DFT results

Crystal  Symmetry  Method  Mean bond length at the Sc site for 5-fold coordination [angstrom]
lithium scandium niobium oxide LiSc2NbO6  Pm  PBEsol  2.080